Computed values

formula & space group & theory & hyperbolic bandwidth [eV] & chroma & perceptual lightness L* & a* & b* color value (+ yellow, − blue) & minimum plasma energy over polarizations [eV] \\
\hline
C$_2$Tb$_3$Th & #166 & r2SCAN & 0.00 & 12 & 71 & -3 & 11 & 2.25 \\